DFT results

compound	symmetry	functional	result
MgRh<sub>2</sub>In	Fm-3m, cubic	r²SCAN+SOC	density of electronic states g(E) within roughly 0.2 eV on either side of the Fermi level 0.319 states/eV per atom; Fermi velocity averaged over the Fermi surface 7.244 10⁵ m/s
CaCuGe	P4/nmm, tetragonal	AM05	density of electronic states g(E) within roughly 0.2 eV on either side of the Fermi level 0.513 states/eV per atom
Ta<sub>2</sub>W<sub>2</sub>MoN<sub>5</sub>	P3m1, trigonal	LDA	density of electronic states g(E) within roughly 0.2 eV on either side of the Fermi level 0.400 states/eV per atom
Ag<sub>2</sub>Cu	P6<sub>3</sub>/mmc, hexagonal	LDA+SOC	density of electronic states g(E) within roughly 0.2 eV on either side of the Fermi level 0.282 states/eV per atom